Q: What does DFT (r2SCAN) give for the (101) surface of Ga2Ag in P4/mmm?
A: The r2SCAN-calculated energy of nondissociative adsorption of H2O is -0.20 eV.

Q: What does r²SCAN+rVV10 give for the (100) surface of alpha-strontium cyanamide?
A: The ionization potential is 4.89 eV.

Q: What does DFT (r2SCAN) give for ZrSrNaSbO6 in F-43m?
A: The bulk elastic modulus is 174 GPa.

Q: What does r²SCAN+U+rVV10 give for V4Zn2O9 in P-1?
A: The modulus of rigidity is 81 GPa and the elastic modulus is 216 GPa.

Q: What does DFT (r2SCAN) give for ZnNb4C3 in P63/mmc?
A: The theoretical density is 7.63 g/cm3, the cohesive energy per atom is 6.83 eV atom⁻¹ and the electronic density of states at the Fermi level N(E_F) is 0.158 per eV per atom.

Q: What does r²SCAN+U+rVV10 give for calcium manganite in Pnma?
A: The theoretical density is 4.64 g/cm3 and the E_compound − E_competing phases is -2 meV/atom.

Task: estimate the DFT (r2SCAN) result for Ni4MnLa in P-6m2.
Answer: bulk elastic modulus 127 GPa

Task: estimate the DFT (r2SCAN) result for the (001) surface of Ni7Co4Fe in P-1.
Answer: adsorption energy E_ads of O at the r2SCAN level -0.23 eV, adsorption energy E_ads of C at the r2SCAN level 2.45 eV and E_ads(C) − E_ads(O) (r2SCAN) 2.682 eV

Task: estimate the the study of adsorption in HSE06 (starting from r²SCAN's structures) result for the (001) surface of ZrBa4O6 in I4/mmm.
Answer: F adsorption energy (HSE06) 0.46 eV

Task: estimate the DFT (r2SCAN) result for the (013) surface of GaRu2Y2 in Immm.
Answer: work function Φ 3.60 eV

Task: estimate the DFT (r2SCAN) result for AlFeMn in P63/mmc.
Answer: bulk elastic modulus 136 GPa

Q: What does RPBE give for the (101) surface of NiAuIn4 in P4/mmm (remark: relaxed again to a volume 8% larger than its try's)?
A: The E_ads(H) from RPBE is -0.011 eV, the RPBE-calculated adsorption energy E_ads for CO is -0.93 eV and the ΔE(*H) − ΔE(*CO) (GGA-RPBE) is 0.92 eV.

Q: What does r²SCAN with spin-orbit coupling, by independent particles and with the shift to HSE06's gap, where absorption reaches 1 per μm give for Ag2BeSnTe4 in I-4 (gap: HSE06, wavelength: 589, thickness: 500) (remark: by direct transitions alone, 0.21 eV above the indirect gap)?
A: The E(α = 1 μm⁻¹) with SOC is 1.14 eV.

Q: What does hybrid DFT (HSE06) give for Cs3OCl in Pnma?
A: The calculated smallest direct gap is 3.08 eV.

Q: What does r²SCAN+rVV10 give for BiAsSe in Pnma?
A: The theoretical density is 7.60 g/cm3, the E_compound − E_competing phases is 62 meV/atom, the cohesive energy per atom is 2.96 eV atom⁻¹ and the electronic density of states at the Fermi level N(E_F) is 0.02 per eV per atom.

Q: What does hybrid DFT (HSE06) give for MnAs2O6 in P-31m?
A: The calculated smallest direct gap is 4.03 eV, the theoretical density is 5.31 g/cm3 and the E_compound − E_competing phases is -45 meV/atom.